First-principles data

SnAl3Ni4RuLa6 (space group P-6m2, No. 187) by r2SCAN -> electronic DOS in a window of about ±0.4 eV centered on the Fermi energy 0.786 states/eV per atom
Ti2HfSi2 (space group P4/mbm, No. 127) by HSE06 (remark: doubtful: it includes the strain energy of another functional's geometry) -> ΔH_f -0.80 eV/atom
Nb5Si3 (space group P63/mcm), Rh substituting for Si, 1 in 12 by r²SCAN+SOC -> electronic DOS in a window of about ±0.4 eV centered on the Fermi energy 0.643 states/eV per atom
Ge2PtSe2Te2 (space group C2/m, No. 12) by TASK -> hole effective mass m_h* harmonically averaged over directions 0.393 m₀
W3B (space group Cmcm), (010) surface, 13.8 Å film by PBEsol -> electron work function 5.12 eV
LuYCaO4 (space group Cmc21, No. 36) by MACE-MPA-0 (machine-learned potential) -> bulk modulus B_0 123 GPa
Sn4Mg2Sr (space group P-1, No. 2), Ga replacing Sn (Ga_{Sn}) (site 4 of 4), 1 in 16 by HSEsol -> electronic DOS in a window of about ±0.4 eV centered on the Fermi energy 0.317 states/eV per atom
filled skutterudite SnCo4Sb12, neutral Sb-on-Co antisite (Sb_{Co}), 34-atom cell, from the pure elements by HSE06 (remark: doubtful: it includes the strain energy of another functional's geometry) -> ΔE_f 2.69 eV
GaIn2BNP3 (space group P1, No. 1) by WC (remark: doubtful: it includes the strain energy of another functional's geometry) -> Ga3BNP3–In3BNP3 mixing energy (Cm endmembers as reference) -5.849 meV atom⁻¹
Ga7CuBa2 (space group P4mm, No. 99), neutral missing Ga atom (V_{Ga}) (site 3 of 5), 30-atom cell by HSE06 -> electronic DOS in a window of about ±0.4 eV centered on the Fermi energy 0.329 states/eV per atom
AlY8 (space group I4/mmm, No. 139), (110)-oriented surface, 14.8 Å film by rMS-RPBEl (remark: doubtful: it includes the strain energy of another functional's geometry) -> specific surface energy 0.98 J m⁻²
TiGeO4 (space group C2/m, No. 12) by rigid-ion Morse (force field) -> mean atomic volume 10.8 Å3/atom
W2GeSi3 (space group P21/m) by PBEsol -> electronic DOS in a window of about ±0.4 eV centered on the Fermi energy 0.159 states/eV per atom
CoIr3Si2 (space group Pmc21, No. 26), (110)-oriented surface, 10.4 Å film by HSE06 -> calculated energy gap 0.00 eV
Zn8SeTe7 (space group Cm, No. 8), neutral interstitial Zn (Zn_{i}), 32-atom cell, from the pure elements by r2SCAN -> ΔE_f 2.15 eV
Fe3In (space group P63/mmc), (0001) surface, 8.4 Å film by r2SCAN -> mean nearest-neighbor separation 2.555 Å, vertical distance between the film's topmost and bottommost nuclei 7.198 Å, shortest interatomic contact 2.481 Å
IrHf2 (space group Fd-3m, No. 227), Nb replacing Hf (Nb_{Hf}) (6-fold site), 1 in 16 by r²SCAN+SOC -> electronic DOS in a window of about ±0.4 eV centered on the Fermi energy 0.776 states/eV per atom
Al4NiIr2Ru (space group P4mm, No. 99) by MACE-MPA-0 (machine-learned potential) -> elastic stiffness c44 118.2 GPa, Poisson's ratio ν_H in the Hill approximation 0.281, longitudinal wave velocity of the polycrystalline aggregate 6.006 km s⁻¹, transverse sound velocity v_t of the polycrystalline aggregate 3.317 km s⁻¹, elastic Debye temperature θ_D 464.9 K
wurtzite-derived MgGeN2, Co replacing Ge (Co_{Ge}), 1 in 8 by OFR2 -> net magnetic moment of the simulation cell (spin only) 3 μB, largest single-site spin moment (m_max) 2.004 μB
Al2Zn3Ag2 (space group C2/m, No. 12), neutral missing Zn atom (V_{Zn}) (next to 4 Ag, 3 Al and 5 Zn), 28-atom cell by PBEsol -> electronic DOS in a window of about ±0.4 eV centered on the Fermi energy 0.306 states/eV per atom
Ag4Sc3Ge2 (space group P31m, No. 157) by HSE06 -> electronic DOS in a window of about ±0.4 eV centered on the Fermi energy 0.353 states/eV per atom
Sr2HgGe (space group Fm-3m), (110) surface, 10.9 Å film by PBEsol -> specific surface energy 0.62 J m⁻²
Al3PtRhRu (space group Amm2, No. 38), (010)-oriented surface, 6.2 Å film by HSE06 -> calculated energy gap 0.00 eV
CoLaC2 (space group Cc, No. 9), Mn replacing Co (Mn_{Co}), 1 in 8 by r2SCAN -> ΔE_sub 0.39 eV
AgScCs2F6 (space group Fm-3m, No. 225) by PBEsol -> ΔH_f -2.95 eV/atom
rock-salt AgCl (space group Fm-3m, No. 225), (001)-oriented surface, 10.9 Å film by LDA -> electron affinity χ 5.02 eV; vs experiment: AgCl (Fm-3m): electron affinity = 3 eV
Ta2CdZn3N6 (space group C2, No. 5) by PET-OMAD-S (machine-learned potential) (remark: doubtful: the cell and its end members may not have kept one structure) -> Cd2TaN3–Zn2TaN3 mixing energy (C2/m endmembers as reference) -36.62 meV atom⁻¹
KCd2Zn2As3 (space group R-3m) by PET-MAD-S 1.6 (machine-learned potential) -> mean atomic volume 24.5 Å3/atom
Ir3B2 (space group Fdd2, No. 43) by r²SCAN+SOC -> mean atomic volume 11.9 Å3/atom
ZnCoHfSc (space group P4mm, No. 99), (110)-oriented surface, 6.7 Å film by PBEsol -> electron work function 3.90 eV
CuI3 (space group P-1, No. 2) by HSE06 -> electronic DOS in a window of about ±0.4 eV centered on the Fermi energy 0.424 states/eV per atom
Au5Ba (space group P6/mmm, No. 191), (10-10)-oriented surface, 8.0 Å film by PBEsol -> electron work function 4.45 eV